With HSE06 on r²SCAN geometries, we obtain for an O atom (bonded to 2 In, 1 Ga and 1 Zn; to 2 In and 1 Zn without the defect; 3.40 Å from the defect) at an O vacancy (charge +2; the missing O was bonded to 1 In, 1 Ga and 1 Zn; nearest metals Zn at 2.2 Å, Ga at 3.0 Å, Zn at 3.4 Å, In at 3.4 Å and Zn at 3.4 Å) in low-density non-crystalline InGaZnO4 (mass density 5.24 g/cm³) (remark: such values missed their lab check; a learned potential made the glass; the structure isn't a minimum in HSE06; includes a lasting rearrangement of the glass) a ¹⁷O C_Q of 5.92 MHz.